Within r²SCAN, the polar Pca2₁ phase of HfO₂ with 6.25 cat.% Sn ((111) film at -2% biaxial strain, one quasi-random Hf30Sn2O64 cell, uniform polarization reversal with oxygen crossing the cation planes, through Pbcm) (remark: the same calculation in r2SCAN+rVV10 missed its lab check; real films switch at far lower fields) is found to have a theoretical intrinsic coercivity from the steepest slope of the polarization-reversal path, forward of 19.2 MV/cm and an intrinsic coercive field from max. dE/dP along the path, backward switching of 18.3 MV/cm. Within LDA, wurtzite-structure AlN with 6.25% anion-site occupancy by oxygen and 2.08% charge-compensating metal-site vacancies ((0001) film at -3% biaxial strain, Al47N45O3 cell, uniform polarization reversal through the layered hexagonal structure) (remark: the same calculation in r2SCAN+rVV10 missed its lab check; real films switch at far lower fields) is found to have a theoretical intrinsic coercivity from the steepest slope of the polarization-reversal path, forward of 50.4 MV/cm and an intrinsic coercive field from max. dE/dP along the path, backward switching of 50.5 MV/cm.